Compound, Space group, Method, Remark, Result
YTiPtPd, "F-43m, #216", MACE-MPA-0 (machine-learned potential), doubtful: the cell is unstable against strain in DFT, C11 146.6 GPa; C12 107.7 GPa; C44 -75.88 GPa
TiNiCuSi2, "I-4m2, #119", SevenNet-0 (machine-learned potential), -, C11 136.1 GPa; C12 184.6 GPa; C13 140.8 GPa; C33 240.2 GPa; C44 36.17 GPa